Calculated properties

Crystal, System, Method, Remark, Quadrupole coupling C_Q of ¹⁷O [MHz]
a-InGaZnO4 at a low density of 4.75 g/cm³, "O atom (bonded to 1 In, 1 Ga and 1 Zn; 3.24 Å from the defect) at interstitial H (charge -1; as a hydroxyl; nearest metals Zn at 2.4 Å, In at 2.7 Å, In at 2.8 Å, Zn at 2.9 Å and In at 2.9 Å)", HSE06 on r2SCAN geometries, "such values missed their lab check; a learned potential made the glass; metals trap two of the electrons, and in HSE06 such forms are almost never as stable as charge +1; includes a lasting rearrangement of the glass", 4.06